Calculated properties

Q: What does HSE06+SOC give for Al2Sr3P4 [#15]?
A: The undoped conductivity over relaxation time (best conducting, 900 K) is 3.9e-05 ×10¹⁸ per Ω m s, the undoped conductivity over relaxation time (second, 900 K) is 1.7e-05 ×10¹⁸ per Ω m s and the undoped conductivity over relaxation time (third, 900 K) is 1.1e-05 ×10¹⁸ per Ω m s.